First-principles data

Compound; Case; Theory; Remark; Result
low-density amorphous structure of InGaZnO4 at 5.53 grams per cubic centimetre; "O atom (bonded to 3 In and 1 Zn; 3.67 Å from the defect) at interstitial H (charge -1; as H on metal; nearest metals Zn at 1.7 Å, In at 1.9 Å, Zn at 2.9 Å, In at 2.9 Å and In at 3.4 Å)"; r2SCAN meta-GGA; "such values missed their lab check; a learned potential made the glass; usually not the lowest form at this charge"; "quadrupole coupling C_Q of ¹⁷O -2.10 MHz; field-gradient asymmetry η 0.54"
SiO2(101) (α-cristobalite, single SiOH: 4.9 nm⁻²); "Hf atom (in C6H20HfLaN3O2; bonded to O and 3 N) of the adsorbed product of the step La-O-H* + Hf(NMe2)4 → La-O-Hf(NMe2)3* + HNMe2 (earlier: LaCp3 binds at O-H and loses Cp as CpH, then H2O replaces the grafted group's Cp with OH, releasing CpH (twice)), areal coverage of 0.61 per square nanometer"; r2SCAN ΔSCF on r2SCAN+rVV10 geometries; "its lab check passed, but had no case like this; its calibration, in a metal, may not carry over; the product may have lower forms; less sure, as electrons probably drifted into a level that the hole pulls down; less sure for a transition metal in a compound"; core-level Hf 4f7/2 binding energy (from the vacuum level of the adsorbate-free surface, calibrated to one measured line) 20.61 eV